{"compound": "monoclinic hafnia", "system": "substitutional Ir on the Hf site, charge +2, spin 3/2, about C1 symmetry, nucleus: O with 1 Ir at 1.99 Å and 3 Hf at 2.21 to 2.40 Å, 1.99 Å from the atom with the most spin", "method": "r2SCAN on HSE06 geometries", "remark": "the ground state is unsure; in a test radical the isotropic part was over 25% off the all-electron value", "Fermi contact hyperfine coupling a_iso of ¹⁷O [MHz]": -7.14, "anisotropic ¹⁷O hyperfine coupling constant b (A∥ = a + 2b) [MHz]": 4.20}
{"compound": "α-Al2O3", "space_group": "R-3c", "system": "Ru on Al's site, charge +1, spin 1, about C1 symmetry, nucleus: O with 3 Al at 1.87 to 2.01 Å and 1 Ru at 1.93 Å, 1.93 Å from the atom with the most spin", "method": "r2SCAN on HSE06 geometries", "remark": "in a test radical the isotropic part was over 25% off the all-electron value", "Fermi contact hyperfine coupling a_iso of ¹⁷O [MHz]": -7.37, "anisotropic ¹⁷O hyperfine coupling constant b (A∥ = a + 2b) [MHz]": -5.46}
{"compound": "monoclinic zirconium dioxide", "space_group": "P21/c", "system": "substitutional Hf on the Zr site adjacent to substitutional Ta on the Zr site, charge 0, spin 1/2, about C1 symmetry, nucleus: O with 3 Zr at 2.17 to 2.25 Å and 1 Ta at 2.23 Å, 2.23 Å from the atom with the most spin", "method": "HSE06 hybrid DFT", "Fermi contact hyperfine coupling a_iso of ¹⁷O [MHz]": 2.57, "anisotropic ¹⁷O hyperfine coupling constant b (A∥ = a + 2b) [MHz]": -1.68, "¹⁷O CQ [MHz]": -1.43, "η": 0.28, "integrated spin magnetization in the atom's Voronoi volume [electrons]": 0.026, "PAW-sphere p spin population of the atom [electrons]": -0.001}